When LuLaPt2Bi2 (space group R3m) is calculated with SevenNet-l3i5 (machine-learned potential), the formation enthalpy is -1.01 eV per atom.
We ran rev-vdW-DF2 on a (010) film of Ti2SiGe (about 7 Å thick (on the ordered crystal's own axes), with Pt for the outermost Ge) and found that its WF is 4.26 eV.